Simulation summary

Task: estimate the HSE06 result for antiperovskite Ca3SnO (Pm-3m).
Answer: calculated bandgap energy 0.38 eV

Q: What does r2SCAN+rVV10 give for LuInO3 (P63cm)?
A: The magnetic moment is 0.00 μB/atom.

Q: What does r²SCAN give for a dilute Sc dopant in CoIr3 (I4/mmm)?
A: The dilute heat of solution of Sc is -2.02 eV, the solution enthalpy ΔH_sol of Sc at the solid solubility limit is 1.10 eV and the relaxation volume of the Sc solute is 6.3 Å^3.

Task: estimate the r²SCAN result for the (010) face of BaGd2NiO5 (Immm) (remark: with the H2O split).
Answer: E_ads(H2O) on a metal or metalloid ion -1.63 eV and cation-site adsorption energy of CO relative to that of H2O 1.32 eV